Simulation summary

Rb$_{2}$CuCrI$_{6}$ (P$\bar{3}$m1)
functional: SevenNet-l3i5 (machine-learned potential)
V/N: 39.0 Å3/atom

1T-TaS$_{2}$ (P$\bar{3}$m1)
functional: rev-vdW-DF2
density of states within about 0.2 eV of the Fermi energy: 0.497 states/eV per atom
mean magnitude of the group velocity on the Fermi surface: 5.283 10⁵ m/s

Zr$_{2}$Nb$_{2}$AlGa (I4mm)
functional: DFT-PBEsol
V/N: 18.7 Å3/atom

tetragonal Ag4IrNiAl6 (P4mm)
functional: SevenNet-l3i5 (machine-learned potential)
isotropic shear modulus μ (Hill approximation): 16.44 GPa
isotropic Young's modulus in the Voigt–Reuss–Hill (VRH) scheme: 46.97 GPa
stiffness matrix element C11: 152.6 GPa
stiffness matrix element C12: 120.4 GPa
stiffness matrix element C13: 89.02 GPa
stiffness matrix element C33: 113.5 GPa

TiNi$_{6}$Ga (P4/mmm), applied [100]–[001] shear of +1.8%
functional: DFT-r2SCAN
density of states within about 0.2 eV of the Fermi energy: 0.763 states/eV per atom
E$_{strained}$ − E$_{unstrained}$: 1.573 meV per atom
shear stress τ: 2.491 GPa

Ni$_{4}$SnSiO$_{8}$ (F$\bar{4}$3m), parallel spin alignment
functional: PBEsol+SOC
maximum site-projected spin moment: 1.535 μB
magnitude of the largest atomic orbital magnetic moment: 0.138 μB

ZrTe (F$\bar{4}$3m)
functional: DFT-PBEsol
density of states within about 0.2 eV of the Fermi energy: 1.766 states/eV per atom
mean magnitude of the group velocity on the Fermi surface: 2.229 10⁵ m/s
E − E(I41md): 952.5 meV per atom

Ti$_{2}$VS$_{4}$Te$_{2}$ (P3m1)
functional: HSE06+D3(BJ)
magnetization M: 0.12 μB/atom

Co$_{4}$Ni$_{3}$Ag (P2/m)
functional: EAM (force field)
V/N: 12.0 Å3/atom

CdCuTiSe$_{4}$ (I$\bar{4}$)
functional: MACE-MPA-0 (machine-learned potential)
remark: doubtful: it relaxed to a cell whose proportions differ from the given one's by over 8%; without LO-TO splitting
ω$_{max}$(Γ): 280 cm⁻¹

C$_{6}$H$_{4}$BrNO (P2$_{1}$/c), at 2 GPa
functional: rVV10
remark: doubtful
effective mass of electrons: 3.71 m₀

PbMg$_{5}$Se$_{6}$ (C2/m)
functional: DFT-r2SCAN
calculated bandgap: 2.15 eV